First-principles data

Formula, Symmetry, Method, Remark, Formation energy referenced to the Cmmm phases of SrMgZn2F8 and SrMgZn2H8 [meV atom⁻¹]
SrMgZn2H4F4, Cmmm, DFT (r2SCAN), doubtful: the cell and its end members may not have kept one structure, -19.65
SrMgZn2H7F, Amm2, mBEEF, doubtful: it includes the strain energy of another functional's geometry, -13.23